Calculated properties

Task: estimate the r²SCAN result for tetragonal Hf5RuRh4 (space group #123).
Answer: enthalpy of formation -0.9 eV per atom

Q: What does AM05 give for the Bi_i[0] defect in trigonal NiIn6Bi2 (space group #157) (27-atom supercell) (remark: doubtful: the cell, or its vacuum, may be too small for this result)?
A: The electronic density of states near the Fermi level (within about 0.4 eV) is 0.453 states/eV per atom.

Q: What does r²SCAN give for the Mo_Si defect in naquite (iron monosilicide) (site fraction 1/16) (remark: doubtful: the cells may be in different spin or electronic states, so their differences needn't come from the stated change)?
A: The substitution energy E_sub is 1.5 eV.

Task: estimate the r²SCAN result for the (100) surface of Mn2FeNi (space group I-4m2) (7.0 Å film) (remark: doubtful).
Answer: specific surface energy 1.6 J m-2